Calculated properties

NiAl2 (space group P-3m1), +0.5% biaxial strain in the (0001) plane by r2SCAN -> volume 13.5 Å³ per atom
zinc-blende SiGe (space group F-43m) by PET-OMat-S (machine-learned potential) -> volume 22.0 Å³ per atom